Computed values

Formula	Symmetry	Theory	a-axis lattice constant [Å]	b-axis lattice constant [Å]	c lattice constant [Å]	D$_{calc}$ [g cm⁻³]	Mean NN distance [Å]	avg. interlayer spacing [Å]
PbSn3O4	Amm2	PBE+D3(BJ)	3.924	7.597	9.646	7.245	2.218	4.823